| formula | symmetry | case | functional | surface energy γ [J m-2] |
|---|---|---|---|---|
| (1 1 1)-oriented cubic Ti₆Ga₂O surface | Fm-3m, no. 225 | 9.3 Å film | MACE-MPA-0 (machine-learned potential) | 2.05 |